Computed values

adsorbed RhCl(PF3)2 on Rh(111) with preadsorbed CO at 7.6 per nm², 1.57 nm² cell by RPBE//rev-vdW-DF2 (remark: the same calculation in rev-vdW-DF2 missed its lab check on clean surfaces; it may split as it lands) -> coverage-induced change in adsorption energy from the clean surface (positive if weaker) 1.58 eV
COOH on Mo(321) in the presence of preadsorbed Cp (2.4 × 10¹⁴ cm⁻²), 1.67 nm² cell by rev-vdW-DF2 (remark: this method missed its lab check on clean surfaces; the layer has a lower arrangement that the search missed; the clean surface's cell may differ in width) -> coverage-induced change in adsorption energy from the clean surface (positive if weaker) 0.33 eV
Ru(PhEt)(chd) adsorbed on Ru(10-15) precovered with 5.9 CO per nm², 1.69 nm² cell, PhEt: ethylbenzene, chd: 1,3-cyclohexadiene by RPBE//rev-vdW-DF2 (remark: the same calculation in rev-vdW-DF2 missed its lab check on clean surfaces; a bond is so stretched that an adsorbate may be little more than its pieces; an adsorbate's ring lies on the surface, and has nearly left its metal; an adsorbed state may be short-lived) -> coverage-induced change in adsorption energy from the clean surface (positive if weaker) 2.97 eV
SiH4* on Si-terminated TaSi2(10-12) precovered by N(CH3)2* at 3.9 nm⁻², 1.53 nm² cell by RPBE//rev-vdW-DF2 (remark: the same calculation in rev-vdW-DF2 missed its lab check on clean surfaces; the layer rearranges into a higher form than its reference, and a lower one may exist; an adsorbed state may be short-lived) -> coverage-induced change in adsorption energy from the clean surface (positive if weaker) 0.78 eV
adsorbed CH2OH on Ir(211) with preadsorbed CO at 9.1 per nm², 1.09 nm² cell by optB88-vdW//rev-vdW-DF2 (remark: the same calculation in rev-vdW-DF2 missed its lab check on clean surfaces; the layer rearranges into a higher form than its reference, and a lower one may exist; an adsorbed state may be short-lived) -> coverage-induced change in adsorption energy from the clean surface (positive if weaker) 1.01 eV
CoH(PF3)3 adsorbed on Co/Si-terminated CoSi(100) precovered with 15.4 Si per nm², 1.56 nm² cell by rev-vdW-DF2 (remark: this method missed its lab check on clean surfaces; the layer is metastable; the clean surface was searched harder than the layer) -> coverage-induced change in adsorption energy from the clean surface (positive if weaker) 0.48 eV
SiH2I2 on the Si-terminated IrSi(011) surface (axes b < a < c) with a precoverage of 8.3 I per nm², 1.57 nm² cell by rev-vdW-DF2 (remark: this method missed its lab check on clean surfaces; an adsorbed state may be short-lived; it may split as it lands; it binds differently on the clean surface) -> coverage-induced change in adsorption energy from the clean surface (positive if weaker) 0.20 eV
AlCl3 adsorbed on Al-terminated RuAl(100) precovered with 2.5 Me-amd per nm², 1.61 nm² cell, Me-amd: N,N'-dimethylacetamidinate by r2SCAN+rVV10//rev-vdW-DF2 (remark: the same calculation in rev-vdW-DF2 missed its lab check on clean surfaces; the layer rearranges into a higher form than its reference, and a lower one may exist; the clean surface's cell may differ in width) -> coverage-induced change in adsorption energy from the clean surface (positive if weaker) 0.07 eV
Co(CO)3(NO)(ads) on (Al,Co)-terminated CoAl(110) with H preadsorbed at 4.4 nm⁻², 0.91 nm² cell by r2SCAN+rVV10//rev-vdW-DF2 (remark: the same calculation in rev-vdW-DF2 missed its lab check on clean surfaces; an adsorbed state may be short-lived; the slab's lower magnetic state isn't used) -> coverage-induced change in adsorption energy from the clean surface (positive if weaker) -0.22 eV
AlH3(N(CH3)3) adsorbed on Al-terminated Al3Ta(110) precovered with 8.6 CH3O per nm², 1.4 nm² cell by RPBE//rev-vdW-DF2 (remark: the same calculation in rev-vdW-DF2 missed its lab check on clean surfaces; an adsorbed state may be short-lived; it may split as it lands; the layer has a lower arrangement that the search missed; it binds differently on the clean surface) -> coverage-induced change in adsorption energy from the clean surface (positive if weaker) 0.93 eV
Ti(N(CH3)2)2Cl2 adsorbed on Al-terminated γ-TiAl(110) precovered with 5.8 C2H5 per nm², 1.37 nm² cell by rev-vdW-DF2 (remark: this method missed its lab check on clean surfaces; the surface itself rearranges; may include a further rebuilding of the surface; it binds differently on the clean surface) -> coverage-induced change in adsorption energy from the clean surface (positive if weaker) 1.75 eV
H atom adsorbed on the mixed Al/Sc-terminated Al3Sc(111) surface with 10.3 H/nm² preadsorbed, 2.03 nm² cell by rev-vdW-DF2 (remark: this method missed its lab check on clean surfaces; the clean surface's cell may differ in width) -> coverage-induced change in adsorption energy from the clean surface (positive if weaker) 0.36 eV
AlH(CH3)2 adsorbate on the Al termination of θ-CuAl2(001) with an existing iodine adlayer of 6.8 atoms nm⁻², 1.46 nm² cell by rev-vdW-DF2 (remark: this method missed its lab check on clean surfaces; the surface itself rearranges; an adsorbed state may be short-lived; it binds differently on the clean surface) -> coverage-induced change in adsorption energy from the clean surface (positive if weaker) 0.42 eV
TiCpCl3 adsorbed on Al-terminated Al3Ti(110) precovered with 5.0 C2H5 per nm², 1.4 nm² cell by r2SCAN+rVV10//rev-vdW-DF2 (remark: the same calculation in rev-vdW-DF2 missed its lab check on clean surfaces; may include the slab's own magnetism; it binds differently on the clean surface) -> coverage-induced change in adsorption energy from the clean surface (positive if weaker) 0.62 eV
SiH3N(CH3)2 adsorbed on Ru/Si-terminated CsCl-type RuSi(110) precovered with 3.1 PF3 per nm², 0.97 nm² cell by RPBE//rev-vdW-DF2 (remark: the same calculation in rev-vdW-DF2 missed its lab check on clean surfaces; it may split as it lands) -> coverage-induced change in adsorption energy from the clean surface (positive if weaker) 0.72 eV
oxygen adatom on Si-terminated PtSi(011) (lattice axes b < a < c) bearing 15.8 preadsorbed Si atoms per square nanometre, 1.58 nm² cell by optB88-vdW//rev-vdW-DF2 (remark: the same calculation in rev-vdW-DF2 missed its lab check on clean surfaces; the surface itself rearranges; the search may have missed a lower arrangement of the layer) -> coverage-induced change in adsorption energy from the clean surface (positive if weaker) -0.57 eV
HBr adsorbed on the Si-terminated Mo3Si(110) surface pre-covered by 7.4 Br nm⁻², 1.35 nm² cell by rev-vdW-DF2 (remark: this method missed its lab check on clean surfaces; an adsorbed state may be short-lived; it binds differently on the clean surface) -> coverage-induced change in adsorption energy from the clean surface (positive if weaker) 0.11 eV
SiHI2* on Si-terminated NbSi2(10-12) precovered by CH3* at 7.8 nm⁻², 1.53 nm² cell by optB88-vdW//rev-vdW-DF2 (remark: the same calculation in rev-vdW-DF2 missed its lab check on clean surfaces; the surface itself rearranges; the layer rearranges into a higher form than its reference, and a lower one may exist; an adsorbate has partly split; an adsorbed state may be short-lived; may include a further rebuilding of the surface) -> coverage-induced change in adsorption energy from the clean surface (positive if weaker) 1.05 eV
Ni(CH2CHCH2)Cp adsorbed on Ni-terminated δ-Ni2Si(100) (axes b < a < c) precovered with 4.8 I per nm², 1.05 nm² cell by RPBE//rev-vdW-DF2 (remark: the same calculation in rev-vdW-DF2 missed its lab check on clean surfaces; it binds differently on the clean surface) -> coverage-induced change in adsorption energy from the clean surface (positive if weaker) 1.92 eV
Ti(N(CH3)2)3Cp adsorbed on Si-terminated C54-TiSi2(111) precovered with 17.6 Ti per nm², 1.82 nm² cell by optB88-vdW//rev-vdW-DF2 (remark: the same calculation in rev-vdW-DF2 missed its lab check on clean surfaces; it binds differently on the clean surface) -> coverage-induced change in adsorption energy from the clean surface (positive if weaker) -2.20 eV
SiH3SiH2SiH2 adsorption on NiSi(111) terminated by both Ni and Si, bearing 1.9 preadsorbed ethylcyclopentadienyl ligands per nm², 1.54 nm² cell by r2SCAN+rVV10//rev-vdW-DF2 (remark: the same calculation in rev-vdW-DF2 missed its lab check on clean surfaces; the clean surface's cell may differ in width) -> coverage-induced change in adsorption energy from the clean surface (positive if weaker) 0.07 eV
SiH3N(CH3)2 on Si-terminated tetragonal MoSi2(112) in the presence of preadsorbed chlorine (8.1 × 10¹⁴ atoms/cm²), 1.24 nm² cell by RPBE//rev-vdW-DF2 (remark: the same calculation in rev-vdW-DF2 missed its lab check on clean surfaces; the surface itself rearranges; the layer has a lower arrangement that the search missed; may include a further rebuilding of the surface; it binds differently on the clean surface) -> coverage-induced change in adsorption energy from the clean surface (positive if weaker) 0.62 eV
AlH(CH3)2(ads) on (Al,Ir)-terminated IrAl(110) with Cl preadsorbed at 7.8 nm⁻², 1.02 nm² cell by RPBE//rev-vdW-DF2 (remark: the same calculation in rev-vdW-DF2 missed its lab check on clean surfaces; an adsorbed state may be short-lived; it may split as it lands; a bond is so stretched that an adsorbate may be little more than its pieces; it binds differently on the clean surface) -> coverage-induced change in adsorption energy from the clean surface (positive if weaker) 1.44 eV
SiH3Cl adsorbate on RhSi(011) in the MnP structure type (axis setting b < a < c), Si-terminated and precovered with 12.6 Si atoms per nm², 1.58 nm² cell by optB88-vdW//rev-vdW-DF2 (remark: the same calculation in rev-vdW-DF2 missed its lab check on clean surfaces; an adsorbed state may be short-lived; the search may have missed a lower arrangement of the layer; the clean surface was searched harder than the layer; it binds differently on the clean surface) -> coverage-induced change in adsorption energy from the clean surface (positive if weaker) 0.13 eV